With ωB97M-V//r2SCAN+rVV10, we obtain for the reaction Zr* + 4 F* + HBr(g) → ZrF3Br(g) + HF(g) at the added Zr atom (originally bonded to 6 F) on β-phase ZrF4(100) with a single added ZrF4 unit (surface unit cell of 1.54 nm²) (remark: r2SCAN+rVV10 missed its lab check on which materials etch) a total reaction energy per atom removed of 2.25 eV.
With r2SCAN+rVV10, we obtain for the reaction Co* + 2 Cl* + Hhfac(g) → CoCl(hfac)(g) + HCl(g) at the added Co atom (originally bonded to 4 Cl) on CoCl2(10-14) slab with one more CoCl2 unit (surface unit cell of 1.49 nm²) (remark: this method missed its lab check on which materials etch) a total reaction energy per atom removed of 1.04 eV.